Computed values

According to r²SCAN+rVV10, orthorhombic K2NiVSe4 (space group Fddd) has a mean Bader charge (K) of 0.83 e, a mean Bader charge (Ni) of 0.35 e, a mean Bader charge (V) of 1.38 e and a mean Bader charge (Se) of -0.85 e. According to r²SCAN+U, rhombohedral K6PuO6 (space group R-3) has a mean Bader charge (K) of 0.81 e, a mean Bader charge (Pu) of 2.60 e and a mean Bader charge (O) of -1.25 e. At the DFT (r2SCAN) level, Sc2Cu (space group Cmcm) shows a mean Bader charge (Cu) of -1.85 e. According to DFT (r2SCAN), tetragonal MgNbRh2 (space group I4/mmm) has a mean Bader charge (Mg) of 1.58 e, a mean Bader charge (Nb) of 1.26 e and a mean Bader charge (Rh) of -1.42 e.